{"compound": "PtIrHf", "space_group": "Cmcm, #63", "method": "r2SCAN meta-GGA", "DOS(EF) (with SOC) [per eV per atom]": 0.58, "cohesive energy with SOC [eV/atom]": 6.81}
{"compound": "K2Pu2HfSe6", "space_group": "C2/m", "method": "r2SCAN+rVV10", "average Bader charge of K [e]": 0.81, "average Bader charge of Pu [e]": 1.73, "average Bader charge of Hf [e]": 2.13, "average Bader charge of Se [e]": -1.20}
{"compound": "La5SbTe5", "space_group": "C2/m, #12", "method": "r2SCAN+rVV10", "Vzz(Sb) [×10²¹ V/m²]": 2.16, "(Vxx − Vyy)/Vzz at the Sb site": 0.32, "modulus of the antimony nuclear quadrupole coupling e²Qq/h [MHz]": 28.4, "maximum antimony nuclear quadrupole resonance (NQR) frequency [MHz]": 8.34}
{"compound": "paradamite (Zn2AsO5H)", "method": "r2SCAN meta-GGA", "elastic constant C11 [GPa]": 116, "elastic constant C12 [GPa]": 53.2, "elastic constant C13 [GPa]": 53.9, "elastic constant C22 [GPa]": 139, "elastic constant C23 [GPa]": 50.1, "elastic constant C33 [GPa]": 105}